crystal & case & theory & remark & result \\
\hline
amorphous SiO$_{2}$ with 4.1 OH/nm² & reaction O-H* + Ni(dmap)2 → O-Ni(dmap)* + Hdmap (Ni(dmap)2 = bis(1-dimethylamino-2-propoxo)nickel) at a full inhibitor layer of (dimethylamino)trimethylsilane (bound by SiMe3(NMe2) + H* → SiC3H9* + C2H7N; 2.8 per nm²), 1.45 nm² slab cell, gas phase at 10 Pa & transition-state theory on ωB97M-V//r2SCAN+rVV10 & not checked against measurements; crowded by its periodic images; from a constrained structure, not a true saddle; its electronic state is in doubt; one patch of a glass that a learned potential made; the final products' energy is unknown; the slab has a lower form; with estimated vibrations & log10(r$_{net}$ / s⁻¹) per site at 150 °C, competing reactions neglected -27.7; log10(r$_{net}$ / s⁻¹) per site at 250 °C, competing reactions neglected -23.3; log10(r$_{net}$ / s⁻¹) per site at 350 °C, competing reactions neglected -20.3 \\
model ruthenium native oxide, disordered RuO$_{2}$ on Ru(0001), OH density 3.8 per nm² & reaction C3H9OSi* + H2O → C3H10OSi + OH* at a full inhibitor layer of (dimethylamino)trimethylsilane (bound by SiMe3(NMe2) + H* → SiC3H9* + C2H7N; 2.5 per nm²), 1.57 nm² slab cell, gas phase at 10 Pa & transition-state theory on rev-vdW-DF2//r2SCAN+rVV10 & r2SCAN+rVV10 missed its lab check on layers' densities and losses; a higher saddle may lie on the way; a structure isn't fully relaxed; its electronic state is in doubt; one patch of a glass that a learned potential made; the loss may only thin the layer & log10(r$_{net}$ / s⁻¹) per site at 150 °C, competing reactions neglected -4.3; log10(r$_{net}$ / s⁻¹) per site at 250 °C, competing reactions neglected -3.4; log10(r$_{net}$ / s⁻¹) per site at 350 °C, competing reactions neglected -2.8; log10(r$_{net}$ / s⁻¹) per site at 450 °C, competing reactions neglected -2.4 \\
clean W(110) surface & reaction HfCl4 → HfCl3* + Cl* at a full inhibitor layer of butylsilane (bound by SiH3(nBu) → SiC4H11* + ½ H2; 4.7 per nm²), less one molecule per cell,, 1.48 nm² slab cell, gas phase at 10 Pa & transition-state theory on rev-vdW-DF2//r2SCAN+rVV10 & not checked against measurements; from a constrained structure, not a true saddle; other bonds change too; the reference layer relaxed to a lower form; the top may be a constrained point on the way into the layer; with estimated vibrations & log10(r$_{net}$ / s⁻¹) per site at 150 °C, competing reactions neglected -3.3; log10(r$_{net}$ / s⁻¹) per site at 250 °C, competing reactions neglected -2.8; log10(r$_{net}$ / s⁻¹) per site at 350 °C, competing reactions neglected -2.4 \\
clean Ru(10-10) surface & reaction HfCl4 → HfCl3* + Cl* at a full inhibitor layer of aniline (bound by aniline → C6H6N* + ½ H2; 3.3 per nm²), less one molecule per cell,, 0.92 nm² slab cell, gas phase at 10 Pa & transition-state theory on optB88-vdW//r2SCAN+rVV10 & not checked against measurements; its electronic state is in doubt; r2SCAN+rVV10's magnetism here may be an artefact; the product can fall back, so it assumes a further step that takes 1 s; with estimated vibrations & log10(r$_{net}$ / s⁻¹) per site at 150 °C, competing reactions neglected 4.1; log10(r$_{net}$ / s⁻¹) per site at 250 °C, competing reactions neglected 4.1; log10(r$_{net}$ / s⁻¹) per site at 350 °C, competing reactions neglected 3.0 \\
amorphous HfO2 with 6.7 OH per nm² & reaction O-H* + SiMe2(C2H4CF3)(NMe2) → O-SiMe2(C2H4CF3)* + HNMe2 (SiMe2(C2H4CF3)(NMe2) = (dimethylamino)dimethyl(3,3,3-trifluoropropyl)silane), 1.19 nm² cell, gas at 10 Pa & transition-state theory on rev-vdW-DF2//r2SCAN+rVV10 & this method missed its lab check on sticking probabilities; a higher saddle may lie on the way; an upper limit; one patch of a glass that a learned potential made & log10(r$_{net}$ / s⁻¹) per site at 150 °C, competing reactions neglected -2.7; log10(r$_{net}$ / s⁻¹) per site at 250 °C, competing reactions neglected -3.0; log10(r$_{net}$ / s⁻¹) per site at 350 °C, competing reactions neglected -3.2; log10(r$_{net}$ / s⁻¹) per site at 450 °C, competing reactions neglected -3.3 \\
amorphous Si$_{3}$N$_{4}$ with 4.3 NH$_{2}$ and 4.3 NH per 100 Å² of surface & reaction N-H* + Ru(EtCp)(NC4H4) → N-Ru(EtCp)* + pyrrole (Ru(EtCp)(NC4H4) = (ethylcyclopentadienyl)(pyrrolyl)ruthenium), 1.16 nm² slab cell, gas phase at 10 Pa & transition-state theory on HSE06-D3(BJ)//r2SCAN+rVV10 & r2SCAN+rVV10 missed its lab check on sticking probabilities; an upper limit; its edge-sharing tetrahedra may be unusually reactive; one patch of a glass that a learned potential made; the slab has a lower form & log10(r$_{net}$ / s⁻¹) per site at 150 °C, competing reactions neglected -4.9; log10(r$_{net}$ / s⁻¹) per site at 250 °C, competing reactions neglected -4.3; log10(r$_{net}$ / s⁻¹) per site at 350 °C, competing reactions neglected -3.8; log10(r$_{net}$ / s⁻¹) per site at 450 °C, competing reactions neglected -3.5 \\
pristine TiN(100) & reaction [C7H8N]* + Ru(EtCp)2 → EtCp* + [C7H8N]Ru(EtCp) (Ru(EtCp)2 = bis(ethylcyclopentadienyl)ruthenium) at a full inhibitor layer of p-toluidine (bound by toluidine → C7H8N* + ½ H2; 5.6 per nm²), 1.78 nm² slab cell, gas phase at 10 Pa & transition-state theory on optB88-vdW//r2SCAN+rVV10 & not checked against measurements; a surface atom is drawn up, over an unknown barrier; an inhibitor lifts off the surface, over an unknown barrier; from a constrained structure, not a true saddle; its electronic state is in doubt; the final products' energy is unknown; with estimated vibrations & log10(r$_{net}$ / s⁻¹) per site at 150 °C, competing reactions neglected -93.0; log10(r$_{net}$ / s⁻¹) per site at 250 °C, competing reactions neglected -75.4; log10(r$_{net}$ / s⁻¹) per site at 350 °C, competing reactions neglected -63.4 \\
amorphous Al$_{2}$O$_{3}$ with 7.2 OH/nm² & reaction [C6H5O3P]H* + MoCl5 → [C6H5O3P]MoCl4* + HCl at a full inhibitor layer of phenylphosphonic acid (bound by PhPO3H2 + OH* → PC6H6O3* + H2O; 3.6 per nm²), 1.11 nm² slab cell, gas phase at 10 Pa & transition-state theory on optB88-vdW//r2SCAN+rVV10 & not checked against measurements; a chelated product may be lower; one patch of a glass that a learned potential made; the slab has a lower form; with estimated vibrations & log10(r$_{net}$ / s⁻¹) per site at 250 °C, competing reactions neglected -13.1; log10(r$_{net}$ / s⁻¹) per site at 400 °C, competing reactions neglected -10.7; log10(r$_{net}$ / s⁻¹) per site at 550 °C, competing reactions neglected -9.2 \\